{"formula": "Y6RhP2Se3", "sg": "#12", "xc": "r2SCAN", "resistivity–mean free path product along the worst axis [×10⁻¹⁶ Ω m²]": 53.7}
{"formula": "Ca4Ag2Zn", "sg": "#166", "xc": "r2SCAN", "resistivity–mean free path product along the worst axis [×10⁻¹⁶ Ω m²]": 17.7}
{"formula": "Hf2Cu2Sn", "sg": "#127", "xc": "r2SCAN", "resistivity–mean free path product along the worst axis [×10⁻¹⁶ Ω m²]": 42.6}
{"formula": "ZrPdAl", "sg": "#63", "xc": "r2SCAN", "resistivity–mean free path product along the worst axis [×10⁻¹⁶ Ω m²]": 14.6}
{"formula": "Ti2Rh5Al", "sg": "#55", "xc": "r2SCAN", "resistivity–mean free path product along the worst axis [×10⁻¹⁶ Ω m²]": 36.7}
{"formula": "Ag2AsS3", "sg": "Imm2", "xc": "r2SCAN", "resistivity–mean free path product along the worst axis [×10⁻¹⁶ Ω m²]": 600}
{"formula": "La3Pt4P4", "sg": "#71", "xc": "r2SCAN", "resistivity–mean free path product along the worst axis [×10⁻¹⁶ Ω m²]": 75.5}
{"formula": "Sc3Ir2Ag", "sg": "#123", "xc": "r2SCAN", "resistivity–mean free path product along the worst axis [×10⁻¹⁶ Ω m²]": 21.3}
{"formula": "NbV3Mo4", "sg": "#123", "xc": "r2SCAN", "resistivity–mean free path product along the worst axis [×10⁻¹⁶ Ω m²]": 6.71}
{"formula": "Nb5GaGe2", "sg": "#140", "xc": "r2SCAN", "resistivity–mean free path product along the worst axis [×10⁻¹⁶ Ω m²]": 33.0}
{"formula": "ZrNiPt2", "sg": "P4/mmm", "xc": "r2SCAN", "resistivity–mean free path product along the worst axis [×10⁻¹⁶ Ω m²]": 55.6}
{"formula": "Sc6AsO12", "sg": "#148", "xc": "r2SCAN", "resistivity–mean free path product along the worst axis [×10⁻¹⁶ Ω m²]": 105, "spin polarization of the current [%]": -100}